DFT results

Formula & Space group & System & Theory & Lowest ω_opt(Γ) (< 0 if imaginary) [cm⁻¹] \\
\hline
TiScLu2O6 & I4/m & - & MACE-MPA-0 (machine-learned potential) & -233.3 \\
NiPd2PtSi4 & Pm & - & SevenNet-0 (machine-learned potential) & 50.70 \\
Ge7Si & P3m1 & +3% biaxial strain parallel to (0001) & PET-MAD-S 1.6 (machine-learned potential) & 50.72 \\
Al2RhRu & P4/mmm & - & PBEsol & 153.0 \\